DFT results

amorphous InGaZnO4 cooled from the melt at 3 K/ps, In atom (bonded to 6 O; 2.74 Å from the defect) at interstitial H (charge +1; as a hydroxyl; nearest metals Zn at 2.3 Å, In at 2.7 Å, In at 2.7 Å, In at 2.8 Å and Zn at 3.0 Å) by LAK on r2SCAN geometries (remark: such values missed their lab check, which had only other elements; a learned potential made the glass) => C_Q(¹¹⁵In) 122 MHz
amorphous In2O3 (a-In2O3), In atom (bonded to 6 O; to 5 O without the defect; 2.95 Å from the defect) at interstitial H (charge -1; as a hydroxyl; nearest metals In at 2.7 Å, In at 2.9 Å, In at 2.9 Å, In at 3.0 Å and In at 3.2 Å) by LAK on r2SCAN geometries (remark: such values missed their lab check, which had only other elements; a learned potential made the glass; the structure isn't a minimum in HSE06; it may ionize in a larger cell; metals trap two of the electrons, and in HSE06 such forms are almost never as stable as charge +1; includes a lasting rearrangement of the glass) => C_Q(¹¹⁵In) -126 MHz
amorphous 10:1:1 indium-gallium-zinc oxide, In atom (with a share of the trapped electrons; neighbours O at 2.12, 2.16, 2.16 and 2.16 Å; nearest metal Ga at 2.81 Å; 5.45 Å from the defect) at interstitial H (charge -1; as a hydroxyl; nearest metals In at 2.6 Å, Ga at 2.7 Å, In at 2.7 Å, In at 2.7 Å and In at 2.8 Å) by DFT-r2SCAN (remark: such values missed their lab check, which had only other elements; a learned potential made the glass; it may ionize in a larger cell; metals trap two of the electrons, and in HSE06 such forms are almost never as stable as charge +1) => C_Q(¹¹⁵In) -141 MHz, electric field gradient asymmetry parameter 0.50
amorphous 2:1:1 indium-gallium-zinc oxide, In atom (bonded to 5 O and 1 H; to 6 O without the defect; 1.83 Å from the defect) at interstitial H (charge -1; as H on metal; nearest metals Zn at 1.6 Å, In at 1.8 Å, In at 3.2 Å, In at 3.4 Å and Ga at 3.5 Å) by DFT-r2SCAN (remark: such values missed their lab check, which had only other elements; a learned potential made the glass; usually not the lowest form at this charge; includes a lasting rearrangement of the glass) => C_Q(¹¹⁵In) -124 MHz, electric field gradient asymmetry parameter 0.71